Calculated properties

DFT (r2SCAN) predicts that BaGa12O19 [P63mc] has a formation energy of -2.17 eV/atom.
r2SCAN+rVV10 predicts that monoclinic potassium bismuth oxide K11Bi5O12 [Cm, no. 8] has a shear modulus of 17 GPa and a Young's modulus of 43 GPa.
r2SCAN+rVV10 gives monoclinic sodium bismuth selenide NaBi3Se5 [C2/m, no. 12] a formation energy of -0.61 eV/atom.
r2SCAN+rVV10, quasi-harmonic to first order predicts that K3Na3Bi2 [P-3m1] has a thermal pressure coefficient at 300 K by r2SCAN of 1.37 MPa/K, a mean Grüneisen parameter at 300 K by r2SCAN of 1.24 and a mean linear thermal expansion at 300 K by r2SCAN of 30.4 10⁻⁶/K.